r2SCAN+D4 predicts that In$_{2}$PAs in P3m1, trigonal has a calculated band gap E$_{g}$ of 0.5 eV.
rVV10 predicts that TiTeSe$_{2}$S$_{2}$ in P$\bar{1}$, triclinic (+3.6% (100) biaxial strain) has a calculated band gap E$_{g}$ of 0.3 eV.
MS2 gives LiAgAl$_{2}$Te$_{4}$ in I$\bar{4}$, tetragonal a calculated band gap E$_{g}$ of 2.3 eV.
HSE12s predicts that ScInAlGaN$_{4}$ in Cm, monoclinic has a calculated band gap E$_{g}$ of 3.3 eV.
HSE06 hybrid DFT predicts that α-silver gallate in R$\bar{3}$m, rhombohedral (uniaxial strain ε = +3% along [1$\bar{1}$00]) has a calculated band gap E$_{g}$ of 2.0 eV. Experiment gives unstrained AgGaO2 (α, delafossite, R-3m) a band gap of 2.38 eV.
HSE06 hybrid DFT gives TaTiW2 in Imm2 a calculated band gap E$_{g}$ of 0.0 eV.
PBEsol+DMFT gives Ta2Al5Co in Cmmm (remark: not the ground state) a calculated band gap E$_{g}$ of 0.0 eV.
HSEsol gives copper(I) tetracyanoborate in P$\bar{4}$3m, cubic (uniaxial ε_[001] = -4.5%, ε$_{⊥}$ = 0) a calculated band gap E$_{g}$ of 4.9 eV.
vdW-DF-cx predicts that RuPt$_{3}$Ni$_{2}$ in P3m1, trigonal has a calculated band gap E$_{g}$ of 0.0 eV.
PBEsol+DMFT gives Pb2TiNbO6 in P4/mmm (+2% biaxial strain in the (001) plane, other dimensions held) a calculated band gap E$_{g}$ of 0.0 eV.
DSH+SOC predicts that Zn$_{3}$Ga$_{3}$Si$_{2}$TaO$_{14}$ in P321, trigonal has a calculated band gap E$_{g}$ of 5.9 eV.
HSEsol gives Mg$_{2}$HgZn$_{3}$Te$_{6}$ in P3m1, trigonal a calculated band gap E$_{g}$ of 1.4 eV.
PBEsol+DMFT gives NiRhAl2 in P4/mmm a calculated band gap E$_{g}$ of 0.0 eV.
WC predicts that BeGaAlSe$_{4}$ in I$\bar{4}$, tetragonal (+1.6% (001) biaxial strain) has a calculated band gap E$_{g}$ of 1.6 eV.
HSE06 hybrid DFT gives Hg$_{3}$S$_{2}$Se in Imm2, orthorhombic (in the Cd$_{3}$S$_{2}$Se lattice) a calculated band gap E$_{g}$ of 0.2 eV.
HSE03+SOC gives ScTa$_{5}$ in Cmmm, orthorhombic a calculated band gap E$_{g}$ of 0.0 eV.
DD-r2SCANH predicts that Cd$_{3}$In$_{2}$O$_{6}$ in R3m, rhombohedral (in the Mg$_{3}$In$_{2}$O$_{6}$ lattice) has a calculated band gap E$_{g}$ of 2.2 eV.
OFR2 gives full-Heusler NbFe$_{2}$Al in Fm$\bar{3}$m, cubic (-1% (110) biaxial strain) a calculated band gap E$_{g}$ of 0.3 eV.
mTASK predicts that Ca3Al2Te6 in R3 has a calculated band gap E$_{g}$ of 1.9 eV.
B3PW91 gives Ag2CdGeCl6 in R3 a calculated band gap E$_{g}$ of 4.0 eV.
HSEsol+SOC gives Ta$_{3}$Mo$_{2}$Rh in P4/mmm, tetragonal a calculated band gap E$_{g}$ of 0.0 eV.
DFT (PBEsol) gives CaMg$_{2}$Pd$_{3}$ in P4/mmm, tetragonal (in the CaMg$_{2}$Ag$_{3}$ lattice) a calculated band gap E$_{g}$ of 0.0 eV.
WC predicts that CdRh$_{2}$In in Fm$\bar{3}$m, cubic has a calculated band gap E$_{g}$ of 0.0 eV.
M06-SX predicts that Hg$_{2}$Zn$_{3}$Se$_{2}$Te$_{3}$ in R3m, rhombohedral has a calculated band gap E$_{g}$ of 0.4 eV.